DFT results

Ru(cyclo[CH2CHCHCHCHCH])/Ru(10-15) was studied in rev-vdW-DF2 (remark: this method missed its lab check), where its formation energy relative to Ru(s), CH4(g) and H2(g) equals 4.12 eV.